Simulation summary

Within MPB, on r2SCAN with the gap of HSE06, the lanthanum zinc oxide La₂ZnO₄ (#62) is found to have a least pitch of two waveguides at 532 nm of 1042 nm.